r2SCAN+U, scaled to measurement predicts that MgP2O6 (C2/c) has a r²SCAN+U emission energy Eem of Mn²⁺ of 2.03 eV.

r2SCAN+U, scaled to measurement gives Mg5O4(OH)2 (P-3m1) a r²SCAN+U emission energy Eem of Mn²⁺ of 1.70 eV.

r2SCAN+U, scaled to measurement predicts that rock-salt MgSe (Fm-3m) has a r²SCAN+U emission energy Eem of Mn²⁺ of 1.87 eV.

r2SCAN+U, scaled to measurement predicts that Zn₂CdS₃ (Cc) (ion: Mn2+, site: Zn) has a r²SCAN+U emission energy Eem of Mn²⁺ of 2.147 eV.

r2SCAN+U, scaled to measurement predicts that Zn3O(SO4)2 (C2/c) has a r²SCAN+U emission energy Eem of Mn²⁺ of 1.69 eV.

r2SCAN+U, scaled to measurement gives Be₃ZnO₄ (I-42m) a r²SCAN+U emission energy Eem of Mn²⁺ of 2.27 eV.

r2SCAN+U, scaled to measurement predicts that Mg2HgCdS4 (I-42m) has a r²SCAN+U emission energy Eem of Mn²⁺ of 2.14 eV.

r2SCAN+U, scaled to measurement predicts that Sn₂Ca₃O₇ (Cmc2₁) has a r²SCAN+U emission energy Eem of Mn²⁺ of 2.07 eV.

r2SCAN+U, scaled to measurement gives ordered Mg₀.₅Cd₀.₂₅Zn₀.₂₅S (I-42m) a r²SCAN+U emission energy Eem of Mn²⁺ of 2.26 eV.

r2SCAN+U, scaled to measurement predicts that ZnGeTeO₆ (P312) has a r²SCAN+U emission energy Eem of Mn²⁺ of 2.00 eV.

r2SCAN+U, scaled to measurement predicts that Cd₂MgS₃ (Cmc2₁) has a r²SCAN+U emission energy Eem of Mn²⁺ of 2.29 eV.

r2SCAN+U, scaled to measurement predicts that Mg₂CsP₃O₁₀ (Pbcn) has a r²SCAN+U emission energy Eem of Mn²⁺ of 1.86 eV.

r2SCAN+U, scaled to measurement gives K2BaMg(PO4)2 (P-3m1) a r²SCAN+U emission energy Eem of Mn²⁺ of 2.15 eV.

r2SCAN+U, scaled to measurement predicts that BeMgSe₂ (I-42d) has a r²SCAN+U emission energy Eem of Mn²⁺ of 2.14 eV.

r2SCAN+U, scaled to measurement gives HfZnN₂ (P3m1) a r²SCAN+U emission energy Eem of Mn²⁺ of 1.97 eV.

r2SCAN+U, scaled to measurement predicts that ordered Mg₀.₅Cd₀.₅Br₂ (I-4) has a r²SCAN+U emission energy Eem of Mn²⁺ of 2.23 eV.